Calculated properties

At the r2SCAN level, Al_Fe in cubic perovskite strontium ferrate(IV) (1 in 8) (remark: doubtful) shows a substitutional energy of -3.31 eV. At the HSE06 level, Hf_Sn in stannite copper cadmium tin selenide (I-42m, tetragonal) (1 in 4) (remark: doubtful: it includes the strain energy of another functional's geometry) shows a substitutional energy of -2.21 eV. According to LDA, Se_N in Ti2AlN (P63/mmc, hexagonal) (1 in 8) (remark: doubtful: it includes the strain energy of another functional's geometry) has a substitutional energy of 5.44 eV. At the mBEEF level, Cl_S (site 1 of 3) in PdNb2S6 (C2/m, monoclinic) (1 in 18) (remark: doubtful: it includes the strain energy of another functional's geometry) shows a substitutional energy of -0.37 eV.